1. pyrochlore Dy2Sn2O7, face: (1 1 1), rich: O: r2SCAN meta-GGA surface energy of the lowest termination of (111) at the O-rich limit 1.21 J/m²